Calculated properties

Within rSCAN, a 2D form of tungsten sulfide (WS2) (+4.5% uniaxial strain along the shortest lattice vector, other dimensions fixed) is found to have an E_vac − E_VBM of 5.82 eV. A 2D form of hafnium zirconium sulfide (HfZrS4) (under an in-plane biaxial strain of +3%) was studied in GGA-PBE, where its E_vac − E_VBM equals 6.55 eV. A 2D form of Sc2 Se2 Te1 (under an in-plane biaxial strain of -1.5%) was studied in GGA-PBE (remark: doubtful), where its E_vac − E_VBM equals 5.35 eV. A sheet of ScCl3 was studied in LDA+U, where its E_vac − E_VBM equals 8.20 eV. A 2D form of Ge1 Se1 (uniaxially strained by +2.25% along a shortest lattice vector) was studied in HSE06@PBE, where its E_vac − E_VBM equals 4.58 eV. A 2D form of Br1 Cr1 O1 (under an in-plane biaxial strain of +3%) was studied in HSEsol, where its E_vac − E_VBM equals 7.26 eV. A 2D form of Br1 N1 Sn2 (uniaxially strained in-plane by -0.8%, normal to a shortest lattice vector) was studied in GGA-PBE, where its E_vac − E_VBM equals 5.41 eV. Within DFT-LDA, a sheet of GeS (-1.2% biaxial strain in its plane) is found to have an E_vac − E_VBM of 5.49 eV. Within GGA-PBE, a sheet of SnPbSSe (+2.25% biaxial strain in its plane) (remark: doubtful) is found to have an E_vac − E_VBM of 4.04 eV. Within rev-vdW-DF2, a 2D form of thallium iodide (TlI) (under an in-plane biaxial strain of +3%) is found to have an E_vac − E_VBM of 5.59 eV. A 2D form of Bi2 O1 Se2 was studied in GGA-PBEsol, where its E_vac − E_VBM equals 5.21 eV. Within PBE+D3(BJ), a sheet of Sb2Se2Te (-0.8% biaxial strain in its plane) (remark: doubtful) is found to have an E_vac − E_VBM of 5.31 eV. A 2D form of tin platinum sulfide (SnPtS4) (under an in-plane biaxial strain of -1%) was studied in HSE06@PBE, where its E_vac − E_VBM equals 6.68 eV. Within HSE06@PBE, a sheet of In3Al2GaSe6 (+1.5% uniaxial strain along a shortest lattice vector) (remark: doubtful) is found to have an E_vac − E_VBM of 6.58 eV. A 2D form of bismuth selenide (Bi2Se3) was studied in DFT-LDA, where its E_vac − E_VBM equals 6.06 eV. Within GGA-PBE, a 2D form of Bi3 S1 Sb3 Se2 Te6 (εyy = +4.5%, other strain components zero, y in-plane and ⊥ shortest lattice vector) (remark: doubtful) is found to have an E_vac − E_VBM of 5.91 eV. A 2D form of Br1 N1 Zr1 was studied in r²SCAN, where its E_vac − E_VBM equals 6.78 eV. Within WC, a 2D form of Ge1 S1 Se1 (remark: doubtful) is found to have an E_vac − E_VBM of 6.29 eV. Within optB88-vdW, a sheet of Bi2InSbTe6 (+2% biaxial strain in its plane) (remark: doubtful) is found to have an E_vac − E_VBM of 5.35 eV. A 2D form of Ge1 Sb4 Sn1 Te8 was studied in r²SCAN, where its E_vac − E_VBM equals 4.87 eV. Within revPBE+D3(BJ), a 2D form of magnesium cadmium chloride (MgCdCl4) is found to have an E_vac − E_VBM of 7.85 eV. A 2D form of Cl2 Cr1 Ga1 S2 was studied in RPBE (remark: doubtful), where its E_vac − E_VBM equals 6.43 eV. A sheet of Sb2SeTe2 was studied in r²SCAN (remark: doubtful), where its E_vac − E_VBM equals 5.10 eV. Within GGA-PBE, a 2D form of tungsten molybdenum oxide (WMoO6) (remark: doubtful) is found to have an E_vac − E_VBM of 8.13 eV. A 2D form of cadmium tin oxide (Cd5SnO6) was studied in GGA-PBE (remark: doubtful), where its E_vac − E_VBM equals 4.29 eV. A 2D form of Ge1 Se2 (same cell size and shape as GeS2) was studied in GGA-PBE, where its E_vac − E_VBM equals 4.37 eV. Within GGA-PBEsol, a 2D form of Pt1 S4 Se2 Sn2 (under an in-plane biaxial strain of -1.6%) is found to have an E_vac − E_VBM of 6.02 eV. Within GGA-PBEsol, a 2D form of hafnium platinum selenide (HfPt3Se8) (under an in-plane biaxial strain of +2.4%) is found to have an E_vac − E_VBM of 5.47 eV. Within HSE06@PBE, a 2D form of platinum telluride (PtTe2) is found to have an E_vac − E_VBM of 4.94 eV. Within r²SCAN, a 2D form of Sb2 Sn1 Te4 is found to have an E_vac − E_VBM of 4.97 eV. Within GGA-PBEsol, a 2D form of hafnium zirconium selenide (HfZrSe6) (under an in-plane biaxial strain of +3%) (remark: doubtful) is found to have an E_vac − E_VBM of 5.40 eV. Within GGA-PBE, a 2D form of Ge1 S4 Sn1 is found to have an E_vac − E_VBM of 6.47 eV.